First-principles data

Formula; Symmetry; Theory; Remark; Wavenumber of the lowest-lying optical phonon at the Brillouin zone centre (negative if imaginary) [1/cm]
Ni3PtZr2Si4; #115; GGA-PBEsol; -; 92.48
AuMn3Nb2; #194; PET-OMat-S (machine-learned potential); -; 66.33
IrNaCs2O6; #225; GGA-PBEsol; -; 80.20
KNi2Te2; I4/mmm; LDA; -; 18.33
PdCuSc3; #10; GGA-PBEsol; -; 37.42
Al4Ga3N3As4; #44; MACE-MPA-0 (machine-learned potential); doubtful: it relaxed to a cell whose proportions differ from the given one's by over 8%; 41.68
Cr2WTaC4; #12; GGA-PBEsol; -; 62.30
AlW2V3; #123; HSE; -; 104.7